First-principles data

| Formula | Case | Method | Remark | ¹⁷O QCC (C_Q) [MHz] |
|---|---|---|---|---|
| non-crystalline InGaZnO₄ | O atom (bonded to 1 In and 3 Ga; 2.63 Å from the defect) (the higher in coupling of 2 such) at interstitial H (charge +1; as a hydroxyl; nearest metals Ga at 2.3 Å, In at 2.6 Å, Ga at 2.6 Å, Zn at 2.7 Å and Ga at 2.9 Å) | HSE06 on r2SCAN geometries | such values missed their lab check; a learned potential made the glass | 2.68 |